First-principles data

We ran rev-vdW-DF2 on BN [P-6m2] (-1.5% uniaxial strain along [1-100]) and found that its lowest zone-centre optic mode frequency (negative when imaginary) is 51.80 cm⁻¹.
We ran HSE12 on Nb3W [Pm-3n] and found that its average volume per atom is 17.6 Å³/atom.
We ran GGA-PBEsol on ZrMoZn4 [F-43m] and found that its electronic density of states near the Fermi level (within about 0.2 eV) is 0.441 states/eV per atom.
We ran r²SCAN-L on CrAl3 [I4/mmm] and found that its average volume per atom is 14.3 Å³/atom.
We ran revM11 on half-Heusler HfPdSn [F-43m] (+2.4% biaxial strain in (111), no Poisson relaxation) and found that its theoretical band gap is 3.91 eV.
We ran SOGGA11 on Ga2AlNAs2 [I-4m2] (10 GPa) and found that its average volume per atom is 16.9 Å³/atom.
We ran HSE12s on chromium diarsenide (CrAs2) [P63/mmc] and found that its average volume per atom is 16.4 Å³/atom.
We ran GGA-PBEsol on MgAuZn2 [I4/mmm] and found that its intrinsic resistivity at 300 K is 6.6 μΩ-cm.
We ran HSE on CaAuZn2Sn [I4mm] (remark: doubtful: it includes the strain energy of another functional's geometry) and found that its heat of formation is -0.41 eV/atom.
We ran PET-OMat-S (machine-learned potential) on LaCo2NiC [P4/mmm] and found that its average volume per atom is 13.0 Å³/atom.
When BeAgVO4 [I-4] is calculated with SevenNet-l3i5 (machine-learned potential), the lowest zone-centre optic mode frequency (negative when imaginary) is 59.84 cm⁻¹.
When PtAu3 [Pmmm] is calculated with HISS, the theoretical band gap is 0.00 eV.
We ran DD-PBE0 on Hf4N4At3Br [Fmm2] and found that its theoretical band gap is 2.21 eV.
We ran r²SCAN on BeZn3Se4 [P-43m] and found that its static k value is 9.1.
We ran SevenNet-l3i5 (machine-learned potential) on CaZn3SeTe3 [R3m] (at 4 GPa) and found that its average volume per atom is 28.7 Å³/atom.
We ran HSE on Ag2GeTe3 [Imm2] (lattice parameters set to Ag2SiTe3 values) and found that its electronic density of states near the Fermi level (within about 0.2 eV) is 0.110 states/eV per atom.
When 2H-tungsten diselenide [P63/mmc] (shear strain of +2.4% between the [11-20] and [1-100] directions) is calculated with rVV10, the lowest zone-centre optic mode frequency (negative when imaginary) is 20.23 cm⁻¹.
We ran evGW0@PBEsol on zinc-blende Si0.5Ge0.5 and found that its theoretical min. direct gap is 2.613 eV.
We ran r²SCAN+SOC on RuSi2Al6 [P-62m] and found that its average volume per atom is 15.8 Å³/atom.
When zirconium disulfide (ZrS2) [R-3m] is calculated with vdW-DF-cx, the average volume per atom is 22.8 Å³/atom.
When wurtzite MgTe [P63mc] (-0.75% biaxial strain in the (0001) plane) is calculated with HSE, the lowest zone-centre optic mode frequency (negative when imaginary) is 40.60 cm⁻¹.
When MoPt4 [I4/m] is calculated with MEAM (force field) (remark: without LO-TO splitting), the highest Γ-point phonon frequency is 189 cm⁻¹.
We ran DFT-LDA on Ba2TiSnSe6 [Fm-3m] and found that its bulk modulus B is 59 GPa.
We ran GGA-PBEsol on SrCd3In6O12Te [R3m] (remark: doubtful) and found that its orientationally averaged effective hole mass (harmonic average) is 5.218 m0.
We ran r²SCAN on MgAg2SnS4 [I-4] and found that its orientationally averaged effective hole mass (harmonic average) is 0.579 m0, its Hill shear modulus is 14.94 GPa, its modulus of elasticity (Hill average) is 41.23 GPa, its C11 is 69.04 GPa and its C12 is 51.87 GPa.
When K2TlAsCl6 [R3] (+1.6% biaxial strain in (11-20), no Poisson relaxation) is calculated with rSCAN (remark: doubtful: the cells may differ in a second way, such as a distortion that only some of them made, so their differences needn't come from the stated change), the theoretical band gap is 2.81 eV.
We ran r²SCAN+D3(BJ)-ATM on LuSbO4 [C2/c] and found that its orientationally averaged effective hole mass (harmonic average) is 3.264 m0.
We ran r²SCAN-L on Al4NP3 [R3m] and found that its average volume per atom is 17.7 Å³/atom.
We ran SevenNet-0 (machine-learned potential) on IrPdO4 [Cmmm] ((001) plane strained biaxially by +2.25%) and found that its average volume per atom is 11.4 Å³/atom.
We ran EAM (force field) on TaMo6 [R-3m] and found that its average volume per atom is 15.9 Å³/atom.
When B2 ruthenium aluminide (shear strain of +4.5% between the [001] and [110] directions) is calculated with PET-MAD-S 1.6 (machine-learned potential), the E(ε) − E(0) is 10.64 meV/atom and the shear stress σs is 5.701 GPa.
We ran GGA-PBEsol on Ag6InSb [P-6m2] (remark: without LO-TO splitting) and found that its highest Γ-point phonon frequency is 157 cm⁻¹.